| formula | symmetry | case | method | remark | highest optical phonon frequency at Γ [cm-1] |
|---|---|---|---|---|---|
| Hg₂OS | Cm, no. 8 | fixed Cd₂OS cell | SevenNet-l3i5 (machine-learned potential) | without LO-TO splitting | 486 |